We ran transition-state theory on rev-vdW-DF2//r2SCAN+rVV10 on the reaction O-H* + HfCp2Cl2 → O-Hf(C5H5)Cl2* + CpH (HfCp2Cl2 = dichlorobis(cyclopentadienyl)hafnium) at a full inhibitor layer of (dimethylamino)trimethylsilane (bound by SiMe3(NMe2) + H* → SiC3H9* + C2H7N; 2.8 per nm²), less one molecule per cell, on amorphous SiO2 surface with an OH density of 4.1 nm⁻² (1.45 nm² supercell, gas pressure 10 Pa) (remark: not checked against measurements; one patch of a glass that a learned potential made; the slab has a lower form; with estimated vibrations) and found that its log10 of the rate constant from the adsorbed state in s⁻¹ at 250 °C is -8.6.
When the reaction O-[C4H12NSi]* + Mo(NtBu)2(NMe2)2 → O-Mo(NtBu)2(NMe2)* + [C4H12NSi]NMe2 (Mo(NtBu)2(NMe2)2 = bis(tert-butylimido)bis(dimethylamido)molybdenum) at a full inhibitor layer of bis(dimethylamino)dimethylsilane (bound by SiMe2(NMe2)2 + H* → SiC4H12N* + C2H7N; 1.8 per nm²) on amorphous Al2O3 surface with an OH density of 7.2 nm⁻² (1.11 nm² supercell, gas pressure 10 Pa) is calculated with transition-state theory on HSE06-D3(BJ)//r2SCAN+rVV10 (remark: not checked against measurements; a higher saddle may lie on the way; an unconfirmed saddle; crowded by its periodic images; one patch of a glass that a learned potential made; the slab has a lower form; with estimated vibrations), the log10 of the rate constant from the adsorbed state in s⁻¹ at 250 °C is -26.0.
When the reaction O-H* + HfCp2Me2 → O-Hf(C5H5)Me2* + CpH (HfCp2Me2 = bis(cyclopentadienyl)dimethylhafnium) at a full inhibitor layer of bis(dimethylamino)dimethylsilane (bound by SiMe2(NMe2)2 + H* → SiC4H12N* + C2H7N; 1.7 per nm²), less one molecule per cell, on amorphous HfO2 surface with an OH density of 6.7 nm⁻² (1.19 nm² supercell, gas pressure 10 Pa) is calculated with transition-state theory on optB88-vdW//r2SCAN+rVV10 (remark: not checked against measurements; from a constrained structure, not a true saddle; one patch of a glass that a learned potential made; with estimated vibrations), the log10 of the rate constant from the adsorbed state in s⁻¹ at 250 °C is -6.6.
We ran transition-state theory on HSE06-D3(BJ)//r2SCAN+rVV10 on the reaction [C5H7O2]* + WF6 → F* + [C5H7O2]WF5 at a full inhibitor layer of acetylacetone (enol) (bound by Hacac + NH2* → C5H7O2* + NH3; 3.4 per nm²) on amorphous Si3N4, surface groups: 4.3 NH2/nm² + 4.3 NH/nm² (1.16 nm² supercell, gas pressure 10 Pa) (remark: not checked against measurements; a higher saddle may lie on the way; an unconfirmed saddle; its edge-sharing tetrahedra may be unusually reactive; one patch of a glass that a learned potential made; the slab has a lower form; with estimated vibrations) and found that its log10 of the rate constant from the adsorbed state in s⁻¹ at 400 °C is -12.8.